{"formula": "Li2MgSiS4", "sg": "Pna21, No. 33", "xc": "r2SCAN meta-GGA", "magnetic moment [μB/atom]": 0.00}